{"formula": "α-quartz SiO₂(101̄0) with 7.6 vicinal ≡Si-OH per nm²", "case": "W atom (in F5W; bonded to 5 F, and to O of the surface) of the adsorbed product of the step O-H* + WF6 → O-WF5* + HF, adsorbed at an areal density of 0.76/nm²", "xc": "r²SCAN+rVV10", "remark": "the product may have lower forms", "shortest W–F bond length [angstrom]": 1.84, "longest W–F bond [angstrom]": 1.88, "interatomic distance of the W-O bond (adsorbate to substrate) [angstrom]": 1.84, "z − z(top heavy atom of the adsorbate-free surface) [angstrom]": 1.8}
{"formula": "NH₂/NH-terminated β-Si₃N₄(101̄0) with 4.5 NH₂ nm⁻² and 4.5 NH nm⁻²", "case": "W atom (bonded to 6 F, and to N of the surface) of intact adsorbed WF6, adsorbed at an areal density of 0.76/nm²", "xc": "r²SCAN+rVV10", "remark": "a bond of the surface opens", "shortest W–F bond length [angstrom]": 1.88, "longest W–F bond [angstrom]": 1.98, "interatomic distance of the W-N bond (adsorbate to substrate) [angstrom]": 1.99, "z − z(top heavy atom of the adsorbate-free surface) [angstrom]": 1.4}
{"formula": "hydroxylated β-Ga₂O₃(010) surface with 5.8 terminal and 5.8 bridging OH groups per nm²", "case": "W atom (in F5W; bonded to 5 F, and to O of the surface) of the adsorbed product of the step O-H* + WF6 → O-WF5* + HF, adsorbed at an areal density of 0.73/nm²", "xc": "r²SCAN+rVV10", "remark": "the product may have lower forms", "shortest W–F bond length [angstrom]": 1.84, "longest W–F bond [angstrom]": 1.92, "interatomic distance of the W-O bond (adsorbate to substrate) [angstrom]": 1.78, "z − z(top heavy atom of the adsorbate-free surface) [angstrom]": 1.0}